Calculated properties

| formula | system | theory | remark | ZPE-uncorrected reaction energy (electronic energies only) [eV] | reaction Gibbs energy at 200 °C with all gaseous species at partial pressures of 1 bar [eV] | reaction Gibbs energy at 300 °C with all gaseous species at partial pressures of 1 bar [eV] | reaction Gibbs energy at 400 °C with all gaseous species at partial pressures of 1 bar [eV] |
|---|---|---|---|---|---|---|---|
| reaction Ru(Me-amd)2(CO)2(g) + 1/2 Si2H6(g) → RuSi(s) + 2 CH3NCCH2(g) + 2 HCN(g) + 2 CO(g) + 9/2 H2(g) | Me-amd: N,N'-dimethylacetamidinate | optB88-vdW//rev-vdW-DF2 | this method missed its lab check, putting depositions too far uphill | 7.61 | 0.47 | -0.77 | -2.03 |
| reaction Ir(MeCp)(chd)(g) → Ir(s) + chd(g) + 17/18 cyclo[C(CH2)CHCHCHCH](g) + 1/3 CH4(g) | chd: 1,3-cyclohexadiene | RPBE//rev-vdW-DF2 | this method missed its lab check, putting depositions too far uphill | 0.21 | -0.95 | -1.16 | -1.38 |
| the reaction RhCl(CO)2(g) + 1/6 Al(CH3)3(g) → Rh(s) + 1/6 AlCl3(g) + 1/2 CH3Cl(g) + 2 CO(g) | - | r2SCAN+rVV10//rev-vdW-DF2 | this method missed its lab check, putting depositions too far uphill | 0.09 | -0.80 | -0.98 | -1.14 |
| reaction Mo(CH2CHCH2)Cp(CO)2(g) + 8 H2O(g) → Mo(s) + 10 CO(g) + 13 H2(g) | - | optB88-vdW//rev-vdW-DF2 | this method missed its lab check, putting depositions too far uphill | 14.10 | 2.31 | 0.46 | -1.42 |